Computed values

compound  symmetry  functional  bulk modulus B0 [GPa]
wurtz-stannite Li2CdSiS4  -  r2SCAN  44
orthorhombic NiRh4Ge2  No. 62  r2SCAN  217